Calculated properties

According to GGA-PBEsol, the (112̄0) face of hexagonal Sr₂PtAgAs₂ in P6̄m2, no. 187 (6.5 Å thick film) has a work function of 3.8 eV.
At the GGA-PBEsol level, S incorporated on the As sublattice in tetragonal GaAs in I4̄m2, no. 119 (biaxial ε∥ = -3% on (001), doping level 1/16) (remark: doubtful) shows a substitution energy of 0.2 eV.
According to LDA, Ge incorporated on the P sublattice in tetragonal Al₂PAs in P4̄m2, no. 115 (12.5% Ge doping) (remark: doubtful) has a net spin moment of the cell of 0.174 μB and a largest spin moment on one atom of 0.076 μB.
According to GGA-PBE, Hf incorporated on the Y sublattice in AlB2-type YB₂ (1/8 substitution) has a density of states within about 0.4 eV of the Fermi level of 0.305 states/eV per atom.
According to r²SCAN+rVV10, the (010) surface of PbSnTe2 in C2/m (11.5 Å film) has an electron affinity of 4.3 eV.
At the r²SCAN level, a neutral I monovacancy in trigonal GeBrI in P3m1, no. 156 (27-site supercell) shows a net spin moment of the cell of 1 μB and a largest spin moment on one atom of 0.104 μB.
At the rev-vdW-DF2 level, an atomically thin sheet of Hf₃ZrSe₈ shows an electron affinity of 5.3 eV.
According to MACE-MPA-0 (machine-learned potential), Zr2NC in R-3m has a volume of 13 Å³/atom.
According to GGA-PBEsol, the (001) surface of BaCuO2 in Cmcm (6.0 Å film) has a surface energy of 0.8 J/m2.
At the SevenNet-l3i5 (machine-learned potential) level, the (001) face of Mo (6.3 Å thick film) shows a surface energy of 3.1 J/m2. Experimentally, Mo (Im-3m) has a mean surface energy of 2.6 J/m².
According to GGA-PBE, an atomically thin sheet of Zr₂PtSe₂S₄ has an ionization energy of 6.0 eV.
According to HSE06@PBE, orthorhombic Mg₂Hg₂SeS₃ in Fmm2, no. 42 has a calculated band gap of 1.9 eV.
According to HSE06@PBE, the (001) face of tetragonal ZrGeO₄ in I4₁/a, no. 88 (8.0 Å thick film) has an electron affinity of 3.3 eV.
At the MACE-MPA-0 (machine-learned potential) level, orthorhombic GaAl₂As₃ in Imm2, no. 44 shows a volume of 23 Å³/atom.
According to HSE06@PBE, orthorhombic GeSiO₄ in C222₁, no. 20 has a calculated band gap of 6.1 eV.
At the RPBE+D3 level, the (112̄0) face of trigonal MgCdSSe in P3m1, no. 156 (12.5 Å thick film) shows an electron affinity of 3.8 eV.
According to r²SCAN, the (11-20) surface of FePtNi in P3m1 (5.3 Å film) has a work function of 4.6 eV.
According to GGA-PBEsol, Nb substituting for Mo in a sheet of ZrMo2O8 (25% Nb) has a net spin moment of the cell of 1 μB.
According to r²SCAN, N incorporated on the C sublattice (next to 2 Hf and 4 Ta) in tetragonal HfTaC₂ in P4/mmm, no. 123 (25% N doping) has a lattice constant a of 3.205 Å, a lattice constant c of 4.503 Å, a mean distance from the doped site to its 6 nearest neighbours of 2.271 Å and a change in volume per atom of -1.281 %.
According to HSEsol, monoclinic Y₂In₂AlN₅ in C2/m, no. 12 has a calculated band gap of 2.5 eV.
At the PET-OMat-S (machine-learned potential) level, beta-GaAlO₃ shows a volume of 10 Å³/atom.
At the GGA-PBE level, Ga substituting for Bi (site 2 of 4) in a sheet of Bi4SSe5 (1 in 8) shows an electron affinity of 4.8 eV.
According to GGA-PBE, a sheet of Sn3TeSe5 has a mean distance to the nearest neighbour of 2.765 Å, a height between the outermost atoms of 3.415 Å, a lattice constant a of 6.781 Å, a mean distance from Te to its 3 nearest neighbours of 2.936 Å and a mean distance from Se to its 3 nearest neighbours of 2.754 Å.
According to PBE+D4, the (110) face of cubic SrH₂ in Fm3̄m, no. 225 (10.4 Å thick film) has an electron affinity of 1.8 eV.